| Crystal | Symmetry | Case | Theory | Remark | Substitution energy [eV] |
|---|---|---|---|---|---|
| Ba$_3$Si$_4$ | P4$_2$/mnm, tetragonal | point defect Cs$_\text{Ba}$ (site 2 of 3), 1 of 12 replaced | PBEsol+D3(BJ) | doubtful: it includes the strain energy of another functional's geometry | 1.97 |